Calculated properties

Crystal; Space group; Functional; Result
Y2ScZnN; P4/mmm; r²SCAN; "nearest neighbours (Sc–N) 2.18 Å; nearest neighbours (Y–N) 2.40 Å; nearest neighbours (Y–Zn) 3.24 Å"
Cs3Ca2PuCl9; P-3m1; r2SCAN+U; "nearest neighbours (Ca–Cl) 2.70 Å; nearest neighbours (Pu–Cl) 2.83 Å; nearest neighbours (Cs–Cl) 3.87 Å"
Bi4Po3Se3; Cm; r2SCAN+rVV10; "nearest neighbours (Bi–Se) 2.85 Å; nearest neighbours (Bi–Po) 3.11 Å"
CrHfTaO6; P4_2nm; r2SCAN+U; "nearest neighbours (Ta–O) 1.97 Å; nearest neighbours (Cr–O) 2.00 Å; nearest neighbours (Hf–O) 2.06 Å"
Sc3Ni4Zn2; C2/m; r²SCAN; "nearest neighbours (Ni–Ni) 2.37 Å; nearest neighbours (Ni–Zn) 2.41 Å; nearest neighbours (Sc–Ni) 2.56 Å"
K2NpO2Cl4; C2/m; r2SCAN+rVV10; "nearest neighbours (Np–O) 1.76 Å; nearest neighbours (Np–Cl) 2.65 Å; nearest neighbours (K–O) 3.01 Å"
KAgClF; P6_3mc; r2SCAN+rVV10; "nearest neighbours (Ag–F) 2.28 Å; nearest neighbours (K–F) 2.54 Å; nearest neighbours (Ag–Cl) 2.58 Å"
Y3Ni2Si2; Immm; r²SCAN; "nearest neighbours (Ni–Ni) 2.32 Å; nearest neighbours (Ni–Si) 2.32 Å; nearest neighbours (Y–Ni) 2.79 Å; nearest neighbours (Y–Si) 2.99 Å"
Nb3RuB7; Cmcm; r²SCAN; "nearest neighbours (B–B) 1.68 Å; nearest neighbours (Ru–B) 2.21 Å; nearest neighbours (Nb–B) 2.37 Å"
VPd8Pt2; C2/m; r²SCAN; "nearest neighbours (Pd–Pd) 2.67 Å; nearest neighbours (V–Pd) 2.69 Å; nearest neighbours (Pt–Pt) 2.74 Å"
YIr3Si2; P6/mmm; r²SCAN; "nearest neighbours (Ir–Si) 2.43 Å; nearest neighbours (Y–Si) 3.19 Å"
TaMoPt6; Pmm2; r²SCAN; "nearest neighbours (Pt–Pt) 2.72 Å; nearest neighbours (Mo–Pt) 2.74 Å; nearest neighbours (Ta–Pt) 2.76 Å"
WAl4; Cm; r²SCAN; "nearest neighbours (W–Al) 2.54 Å; nearest neighbours (Al–Al) 2.62 Å"
SrCuScTe2S; Cmcm; r²SCAN; "nearest neighbours (Cu–S) 2.36 Å; nearest neighbours (Cu–Te) 2.61 Å; nearest neighbours (Sc–S) 2.71 Å; nearest neighbours (Sr–S) 3.07 Å"
NaLi2CoH6; P-3m1; r²SCAN; "nearest neighbours (Co–H) 1.53 Å; nearest neighbours (Li–H) 1.90 Å; nearest neighbours (Na–H) 2.26 Å"
Nb4ZnC2S; P-6m2; r²SCAN; "nearest neighbours (Nb–C) 2.17 Å; nearest neighbours (Nb–S) 2.57 Å; nearest neighbours (Nb–Zn) 2.86 Å"